DFT results

With HISS, we obtain for AgNi4PdSn8 (space group C2/m, #12) a volume per atom of 19.0 A^3/atom.
Calculations on ordered In0.2Ga0.8As0.2P0.2Sb0.6 (space group P1, #1) with MGGAC (remark: doubtful) yield an electron effective mass of 0.21 m_0.
Calculations on CoNi (space group Pmma) (at 20 GPa) with HSE yield a volume per atom of 10.1 A^3/atom.
With LDA, we obtain for Al4Co5Sn (space group P4/mmm, #123) an average DOS within approximately ±0.2 eV of the Fermi level of 0.474 states/eV per atom.
Calculations on Al3Co3Li3Nb2Ta (space group P1, #1) with GGA-PBEsol yield a B0 of 132 GPa.
Calculations on Cu2Ni (space group Cmcm, #63) with HSE yield a calculated VBM–CBM gap of 0.00 eV.
With SevenNet-0+D3(BJ) (machine-learned potential), we obtain for Ba5Bi4 (space group Cmce, #64) a formation energy per atom of -0.99 eV/atom.
With HSE, we obtain for ordered Sn0.1875Ge0.75Si0.0625 (space group R3m, #160) ((0001) biaxial strain, ε = +1.6%) an average in-plane normal stress (+ tensile, − compressive) of 2.288 GPa.
With GGA-PBEsol, we obtain for AlNbRu (space group Pmma, #51) a Debye temperature from elastic constants of 417.1 K.
With HSE, we obtain for Ge4PtS2Te3 (space group Cm, #8) (remark: doubtful: it includes the strain energy of another functional's geometry) a formation energy per atom of -0.01 eV/atom.
Calculations on BCo6Hf2 (space group Fm-3m, #225) ((001) biaxial strain, ε = -0.75%) with SCAN yield a magnetic moment per atom of 0.32 μB per atom.
With GGA-PBEsol, we obtain for Ni2Ru3 (space group Immm) a minimum optical phonon frequency ω_min at the Γ point (imaginary modes negative) of 128.6 cm^-1.